Ge(100)-(2×1) slab with one OH at the same end of every dimer in a row and one H at the opposite end, Ti atom (in Cl3Ti; bonded to 3 Cl, and to O of the surface) of the adsorbed product of the step O-H* + TiCl4 → O-TiCl3* + HCl, coverage 0.78 × 10¹⁴ cm⁻² / r2SCAN+rVV10 (remark: the product may have lower forms) / minimum Ti–Cl bond length 2.19 angstrom / largest bonded Ti–Cl distance 2.24 angstrom / Ti–O bond length to the surface 1.73 angstrom / perpendicular height above the outermost heavy atom of the adsorbate-free substrate 1.1 angstrom